Ta5NbN6 (Cm), at 10 GPa; r2SCAN; volume per atom 11 Å3/atom
NaHgSb (P63/mmc); PBE; G_H 8.40 GPa; polycrystalline Young's modulus (Hill) 22.45 GPa; elastic stiffness constant C11 69.89 GPa; elastic stiffness constant C12 45.51 GPa; elastic stiffness constant C13 8.11 GPa; elastic stiffness constant C33 15.88 GPa
YSb3Te6 (R3m); r2SCAN+rVV10 (remark: doubtful: it includes the strain energy of another functional's geometry); ΔE_f -0.5 eV/atom
Al3B3N4Sb2 (P3m1); PBE+D3(BJ); ΔE_f 0.1 eV/atom